{"compound": "cubic Ba6SnO8", "space_group": "Fm-3m", "method": "DFT-PBEsol", "bulk modulus B [GPa]": 79}
{"compound": "hexagonal Zr6SiAs2", "space_group": "P-62m", "method": "DFT-PBEsol", "bulk modulus B [GPa]": 138}
{"compound": "orthorhombic Cu2SnS2Te", "space_group": "Imm2", "method": "DFT-r2SCAN", "bulk modulus B [GPa]": 64}
{"compound": "cubic Ti3NbN", "space_group": "Pm-3m", "system": "at the lattice parameters of Hf3NbN", "method": "PET-OMat-S (machine-learned potential)", "bulk modulus B [GPa]": 79}
{"compound": "tetragonal Mn8FeCoZn2", "space_group": "I4/mmm", "method": "PET-OMat-S (machine-learned potential)", "remark": "not the ground state", "bulk modulus B [GPa]": 108}
{"compound": "orthorhombic Hf3InO", "space_group": "Cmcm", "method": "MACE-MPA-0 (machine-learned potential)", "bulk modulus B [GPa]": 137}
{"compound": "rhombohedral Zn2SbFe3O8", "space_group": "R-3m", "method": "PET-OMat-S (machine-learned potential)", "bulk modulus B [GPa]": 136}
{"compound": "monoclinic NaInCr2O8", "space_group": "C2/m", "method": "SevenNet-l3i5 (machine-learned potential)", "bulk modulus B [GPa]": 29}